Calculated properties

Task: estimate the PBE result for Ag2Tl2AsCl (Pmn21) (+1% uniaxial strain along [001]).
Answer: volume 29.0 Å3/atom

Q: What does MACE-MPA-0 (machine-learned potential) give for NbO₆Pb₂Sn (P4/mmm, no. 123)?
A: The volume is 14.0 Å3/atom.